Computed values

Crystal & Space group & Functional & Electron effective mass m* [m0] \\
\hline
SnCO4 & C2/m, no. 12 & PBEsol & 0.51 \\